Calculated properties

When a freestanding (0001)-oriented film of wurtzite GaN (P63mc, 7 cation layers thick) (2×2 slab, 3 OH⁻ on the positive face and 3 H⁺ on the negative face, 1 Sc on the Ga sublattice per 35 Å² cell, in the outermost cation layer next to the OH⁻-covered face) is calculated with one-shot HSE06 on r2SCAN+rVV10 orbitals and geometries (remark: not checked against measurements), the solution energy (taking up rock-salt ScN and giving off wurtzite GaN) is -0.922 eV per Sc.